Simulation summary

We ran DFT (r2SCAN) on Ga3KO5 (P212121) and found that its K0 is 91 GPa.
When Nb2SrO4 (Pnma) is calculated with DFT (r2SCAN), the ΔEf is -2.61 eV per atom.